At the r2SCAN+rVV10 level, NaAlS₂ (No. 166) shows a cell volume per atom of 17.6 A^3/atom. At the r2SCAN level, the (110) surface of Cs2NaYBr6 (P21/c) shows an E_surf of 0.19 J m⁻². At the derived from HSE06, and from the study of doping limits (r2SCAN+rVV10, against HSE06's band edges) level, ScSnS2Br (Pnma) shows a separation of the n-type and p-type Fermi-level pinning energies of 0.51 eV. According to r2SCANh, CaGa₂Se₂S₂ (No. 66) has a cell volume per atom of 23.9 A^3/atom. According to r2SCAN+rVV10, PbBiCuO₂Te (No. 129) has a total magnetic moment per atom of 0.00 μ_B/atom. According to r2SCAN+rVV10, Ag₃VSe₄ (No. 215) has a formation energy of -0.33 eV/atom. According to r2SCAN+rVV10, the (1 0 0) surface of BaAgZnAlTe₄ (No. 82) has an E_surf of 0.38 J m⁻². According to r2SCAN+rVV10, the (1 0 3) surface of Tb₅Ag₂Sb (No. 140) has an E_surf of 1.27 J m⁻². At the r2SCAN level, Fe₂Au (No. 139) shows a formation energy of 0.01 eV/atom. According to r2SCAN, the (110) surface of Fe3GaB4 (Pmmm) has a vacuum work function of 4.72 eV. At the r2SCAN level, the (1 3 0) surface of IrCu₂Zn (No. 12) shows an E_surf of 1.82 J m⁻². According to r2SCAN+rVV10, Si₉C₉F (No. 164) has a total magnetic moment per atom of 0.00 μ_B/atom. According to r2SCAN, SrPtO₃ (No. 62) has a total magnetic moment per atom of 0.00 μ_B/atom. According to r2SCAN, the (20-3) surface of Lu2Sc3O7 (C2/m) has a vacuum work function of 3.29 eV. At the r2SCAN+rVV10 level, CsBa₃(CN₂)(N₃)F₄ (No. 67) shows a total magnetic moment per atom of 0.00 μ_B/atom. At the r2SCAN level, Hf₂W₃Al (No. 166) shows a shear modulus of 77 GPa and an elastic modulus of 204 GPa. According to a search for surface states (r2SCAN), Be₄TeS₃ (No. 31) (face: (1 0 0)) has a computed total in-gap energy width of surface states of 0.18 eV, a computed extent of occupied surface states into the band gap of 0.00 eV and a computed extension of empty surface states into the gap from the conduction band edge of 0.18 eV. At the r2SCAN level, the (1 1 0) surface of Ni₂₀Sn₂GeB₆ (No. 225) (no spin) shows a vacuum work function of 4.93 eV. According to r2SCAN, the (0 1 0) surface of Ti₂CoBeAl₂ (No. 63) has an E_surf of 2.01 J m⁻². At the r2SCAN level, Ba₂Ir₃O₈ (No. 12) shows a K0 of 121 GPa. At the DD-RSH-CAM with spin-orbit coupling level, In₂SeS (No. 31) shows a computed energy gap of 1.67 eV. According to r2SCAN, CeTe₂O₆ (No. 14) has a formation energy of -1.92 eV/atom. At the DD-RSH-CAM level, B₆O₃N₄ (No. 157) shows a computed energy gap of 7.30 eV. According to r2SCAN, the (2 1 0) surface of Gd₇HfV₇SiO₃₂ (No. 42) has an E_surf of 0.89 J m⁻². According to r2SCAN, PtSi₂ (No. 58) has a total magnetic moment per atom of 0.00 μ_B/atom. At the PBEsol level, the (1 1 1) surface of Mg₂Ta₂Mo₃N₈ (No. 36) (remark: may be polar) shows an E_surf of 2.56 J m⁻². At the r2SCAN level, Mn₂Fe₃GeSi₂ (No. 63) shows a computed energy gap of 0.00 eV. At the vdW-DF-cx level, Bi₂SeS₂ (No. 62) shows a total magnetic moment per atom of 0.00 μ_B/atom. According to r2SCAN, TlF₂ (No. 186) has a formation energy of -2.00 eV/atom. According to r2SCAN+rVV10, the (0001) surface of Ti₂Bi₂N (No. 166) has a vacuum work function of 4.11 eV. At the r2SCAN level, the (0001) surface of Li₂Pt₃As (No. 166) (remark: on (0001), with the saddle 0.20 eV below the gas) shows a DFT-r2SCAN reaction barrier for H₂S dissociation starting from the free molecule and clean surface of 0.00 eV. At the r2SCAN level, La₄GaIr₃O₁₂ (No. 2) shows a formation energy of -2.42 eV/atom.